Relaxed structures from a DFT study of W substituting for Mo at the (114)[1-10] symmetric tilt grain boundary in C11b MoSi2

They can include metastable forms and reference structures, such as a clean host or a free molecule. Learned potentials proposed many of the starting structures, and made any amorphous part.

A slab (Mo47Si96W, net moment 1.6 μB), relaxed in r2SCAN with the first 24 atoms held:
144
Lattice="6.792 -5.9819 0 6.792 5.9819 0 0 0 35.92" pbc="T T F"
Si 2.052 0.13 16.226
Si 6.58 0.13 16.226
Si 11.108 0.13 16.226
Si 6.548 -2.53 16.537
Si 4.284 3.452 16.537
Si 8.812 3.452 16.537
Mo 6.553 -5.111 17.121
Mo 4.289 0.871 17.121
Mo 8.817 0.871 17.121
Si 4.532 -1.551 17.494
Si 9.06 -1.551 17.494
Si 6.796 4.431 17.494
Si 7.612 -3.339 18.455
Si 5.348 2.643 18.455
Si 9.876 2.643 18.455
Mo 2.321 -0.945 18.718
Mo 6.849 -0.945 18.718
Mo 11.377 -0.945 18.718
Si 2.659 1.523 19.21
Si 7.187 1.523 19.21
Si 11.715 1.523 19.21
Si 4.719 -1.729 19.872
Si 9.247 -1.729 19.872
Si 6.983 4.253 19.872
Si 4.018 -2.67 6.492
Si 8.581 -2.667 6.492
Si 6.283 3.311 6.488
W 2.045 0.935 6.915
Mo 6.576 0.936 6.88
Mo 11.106 0.938 6.88
Si 1.991 -1.566 7.247
Si 6.52 -1.572 7.261
Si 11.049 -1.565 7.259
Si 6.562 -4.217 7.649
Si 4.308 1.759 7.65
Si 8.832 1.743 7.659
Mo 4.306 -0.797 8.259
Mo 8.839 -0.81 8.266
Mo 6.58 5.186 8.257
Si 4.332 -3.384 8.797
Si 8.859 -3.378 8.807
Si 6.604 2.599 8.794
Si 6.577 0.056 9.232
Si 11.108 0.056 9.232
Si 2.051 0.052 9.256
Mo 6.574 -2.502 9.716
Mo 4.319 3.48 9.715
Mo 8.843 3.479 9.712
Si 6.577 -5.053 10.211
Si 4.319 0.929 10.209
Si 8.844 0.926 10.207
Si 4.317 -1.64 10.687
Si 8.846 -1.64 10.689
Si 6.582 4.34 10.686
Mo 2.05 1.773 11.228
Mo 6.579 1.774 11.222
Mo 11.106 1.774 11.223
Si 2.052 -0.788 11.712
Si 6.58 -0.784 11.706
Si 11.109 -0.785 11.706
Si 6.579 -3.358 12.182
Si 4.317 2.624 12.181
Si 8.844 2.622 12.18
Mo 4.315 0.063 12.678
Mo 8.843 0.063 12.678
Mo 13.371 0.063 12.678
Si 4.314 -2.508 13.21
Si 8.842 -2.507 13.212
Si 6.578 3.474 13.21
Si 2.051 0.905 13.681
Si 6.579 0.905 13.678
Si 11.107 0.905 13.679
Mo 2.054 -1.635 14.178
Mo 6.582 -1.634 14.179
Mo 11.11 -1.634 14.178
Si 6.581 -4.227 14.678
Si 4.317 1.755 14.678
Si 8.845 1.755 14.678
Si 4.311 -0.773 15.113
Si 8.839 -0.773 15.113
Si 6.575 5.208 15.113
Mo 4.326 -3.341 15.626
Mo 8.854 -3.342 15.626
Mo 6.591 2.64 15.626
Mo 7.045 -5.198 20.284
Mo 4.781 0.784 20.284
Mo 9.309 0.784 20.284
Si 6.971 -2.632 20.782
Si 4.707 3.35 20.782
Si 9.235 3.35 20.782
Si 2.488 -0.047 21.236
Si 7.016 -0.047 21.236
Si 11.544 -0.047 21.236
Mo 4.738 -3.473 21.734
Mo 9.266 -3.473 21.734
Mo 7.002 2.509 21.734
Si 4.745 -0.902 22.273
Si 9.273 -0.902 22.273
Si 7.009 5.08 22.273
Si 7.003 -4.332 22.712
Si 4.739 1.65 22.712
Si 9.267 1.65 22.712
Mo 2.485 -1.769 23.214
Mo 7.013 -1.769 23.214
Mo 11.541 -1.769 23.214
Si 2.479 0.79 23.738
Si 7.007 0.79 23.738
Si 11.536 0.79 23.738
Si 4.747 -2.625 24.2
Si 9.275 -2.625 24.2
Si 7.011 3.357 24.2
Mo 0.217 -0.057 24.69
Mo 4.745 -0.057 24.69
Mo 9.273 -0.057 24.69
Si 7.012 -3.47 25.228
Si 4.748 2.512 25.229
Si 9.277 2.512 25.228
Si 2.482 -0.901 25.708
Si 7.01 -0.901 25.708
Si 11.538 -0.901 25.708
Mo 2.482 1.649 26.192
Mo 7.01 1.649 26.192
Mo 11.538 1.649 26.192
Si 4.745 -1.771 26.679
Si 9.273 -1.772 26.679
Si 7.009 4.21 26.679
Si 7.031 -5.211 27.121
Si 4.767 0.771 27.121
Si 9.295 0.771 27.121
Mo 7.006 -2.631 27.639
Mo 4.742 3.351 27.639
Mo 9.27 3.351 27.639
Si 2.47 -0.079 28.255
Si 6.998 -0.079 28.255
Si 11.526 -0.079 28.255
Si 4.682 -3.392 28.65
Si 9.21 -3.392 28.65
Si 6.946 2.59 28.65
Mo 4.742 -0.885 29.031
Mo 9.27 -0.885 29.03
Mo 7.006 5.096 29.031
Si 6.707 -4.49 29.423
Si 4.443 1.492 29.422
Si 8.971 1.492 29.422
